With LAK, we obtain for Na$_2$MoOCl$_5$ in I4mm, #107 a calculated energy band gap of 1.80 eV.

Calculations on Cs$_2$HfF$_4$I$_2$ in I4/mmm, #139 with HSE06 yield a calculated energy band gap of 5.63 eV.

Calculations on PbZnSe$_2$ in Pmc2$_1$, #26 with SCAN0 yield a calculated energy band gap of 2.49 eV.

Calculations on ordered NaBr$_{0.5}$I$_{0.5}$ in R-3m, #166 with r²SCAN yield a calculated energy band gap of 4.05 eV.